Computed values

Crystal, Theory, Shortest bond from adsorbate C to surface Ir [Å], Shortest bond from adsorbate O to surface Ir [Å], Longest C-H bond length within the adsorbate [Å], C-C bond length within the adsorbate [Å], C-O bond length within the adsorbate [Å]
CH₃CHO on the (211) surface of iridium, rev-vdW-DF2, 2.11, 1.96, 1.12, 1.51, 1.38